* tetragonal (P42/nmc) HfO2 with uncompensated vacancies on 3.12% of the O sites, clamped to the polar phase's (111) plane at 0% biaxial strain, in its own lowest orientation, Hf32O62 cell: r2SCAN meta-GGA (remark: not checked against measurements; the tetragonal cell is distorted, and is tetragonal only on average) ε∞ (mean) 5.07
* monoclinic (P21/c) Hf0.5Zr0.5O2 with Gd on 12.5% of the cation sites, Ti on 6.25% of the cation sites and compensating vacancies on 3.12% of the O sites, stress-free, one quasi-random Hf13Zr13Gd4Ti2O62 cell: r2SCAN meta-GGA (remark: not checked against measurements) ε∞ (mean) 4.66